Calculated properties

According to r²SCAN-D4//ωB97X-D3(BJ), the gas-phase ion-pair formation e⁻ + Ni(CO)2(NCMe) → Ni(CO)2⁻ + MeCN⁺ + e⁻ (NCMe: acetonitrile) (remark: not checked against measurements; the double hybrid and the other functionals disagree) has a thermodynamic energy threshold E_thr at 0 K of 12.14 eV.
According to ωB97M-V//ωB97X-D3(BJ), the gas-phase dissociative electron attachment e⁻ + InEtCl → InEt⁻ + Cl (remark: not checked against measurements) has a thermodynamic energy threshold E_thr at 0 K of 2.74 eV.
At the PBE0-D3(BJ)//ωB97X-D3(BJ) level, the ionizing collision of an electron with a free CuClBr molecule producing CuBr + Cl⁺ + 2e (remark: not checked against measurements; the double hybrid and the other functionals disagree) shows a thermodynamic energy threshold E_thr at 0 K of 15.73 eV.
At the CCSD(T)//ωB97X-D3(BJ) level, the gas-phase dissociative ionization e⁻ + LaMe2(OH) → LaMe(OH)⁺ + CH3 + 2 e⁻ (remark: not checked against measurements) shows a thermodynamic energy threshold E_thr at 0 K of 7.70 eV.
At the ωB97M-V//ωB97X-D3(BJ) level, the gas-phase dissociative ionization e⁻ + GaMe2(tBu) → GaMe2⁺ + tBu + 2 e⁻ (remark: not checked against measurements) shows a thermodynamic energy threshold E_thr at 0 K of 8.61 eV.
At the CCSD(T)//ωB97X-D3(BJ) level, the gas-phase dissociative electron attachment e⁻ + Sn(SH)4 → Sn(SH)3 + SH⁻ (remark: not checked against measurements) shows a thermodynamic energy threshold E_thr at 0 K of 0.66 eV.
According to ωB97M-V//ωB97X-D3(BJ), O atom elimination from TaO(NH₂)₂ upon gas-phase electron capture to leave the Ta(NH₂)₂⁻ anion (remark: not checked against measurements) has a thermodynamic energy threshold E_thr at 0 K of 7.87 eV.
According to r²SCAN-D4//ωB97X-D3(BJ), the gas-phase dissociative ionization e⁻ + Si(CF3)F → SiF + CF3⁺ + 2 e⁻ (remark: not checked against measurements) has a thermodynamic energy threshold E_thr at 0 K of 11.89 eV.